Computed values

[HSE06] Ba2LaCoO6 (Fm-3m, cubic), (001) in-plane biaxial strain of +2%: magnetic moment = 0.20 Bohr magnetons per atom
[MS-B86bl] Co3Ni (I4/mmm, tetragonal), ε_[110] = +2%, uniaxial: magnetic moment = 1.52 Bohr magnetons per atom
[r2SCAN+rVV10] TaMnAu6 (C2/m, monoclinic): magnetic moment = 0.55 Bohr magnetons per atom
[HSE06] full-Heusler MnCo2Si, +2.4% biaxial strain in (001), no Poisson relaxation: magnetic moment = 1.28 Bohr magnetons per atom [measured: unstrained MnCo2Si (Fm-3m): saturation moment per atom = 1.27 μB]
[HSE06] GdVO4 (I41/amd), +1.5% biaxial strain in the (100) plane, other dimensions held: magnetic moment = 1.17 Bohr magnetons per atom
[PBEsol] NbMnRuGa (F-43m, cubic), (001) in-plane biaxial strain of -4.5%: magnetic moment = 0.22 Bohr magnetons per atom
[PBEsol] RbNdS2 (R-3m, rhombohedral), +4.5% shear deformation between [0001] and [11-20]: magnetic moment = 0.75 Bohr magnetons per atom
[r2SCAN] V2CrFe (Fm-3m, cubic), using the V2MoFe cell parameters (remark: doubtful): magnetic moment = 0.14 Bohr magnetons per atom
[PBEsol] BaLaMnRuO6 (I-4, tetragonal) (remark: doubtful: a missing or small moment may come from starting with too little spin, or none): magnetic moment = 0.32 Bohr magnetons per atom
[OFR2] Nb2Co4AlGa (P4/mmm), P4/mmm order with 100% unlike pairs: magnetic moment = 0.50 Bohr magnetons per atom
[optB86b-vdW] Ta2CrTe6 (C2/m, monoclinic): magnetic moment = 0.31 Bohr magnetons per atom
[WC] Ca2CoO3 (Immm), on the lattice of Ca2MnO3: magnetic moment = 0.00 Bohr magnetons per atom